DFT results

a single Ru adatom on Cu(100) with a quarter monolayer of O | RPBE (remark: not checked against measurements; a lower site was missed; the adatom is metastable, as it's lower once it enters or rearranges the surface; it may sink or react before it hops; functionals disagree on its spin; the added element's arrangement is assumed) | E<sub>d</sub> (hopping, easiest direction): 1.435 eV